First-principles data

Formula  Symmetry  System  experiment  Theory  Result
ordered Mg0.4Zn0.6O  R3m  uniaxial strain ε = -1% along [0001]  -  PBEsol+D3  hole eff. mass (directional harmonic avg.) 0.820 m_0; E(ε) − E(0) 0.579 meV/atom; applied uniaxial stress (σ > 0 for tension) -1.586 GPa
LaB6  Pm-3m  -  Debye temperature 404 K (298 K, from elastic constants, derived from measured elastic constants)  PET-MAD-S 1.6 (machine-learned potential)  polycrystalline P-wave velocity 7.290 km/s; transverse elastic wave velocity in the polycrystal 4.418 km/s; θD from the mean sound velocity 666.5 K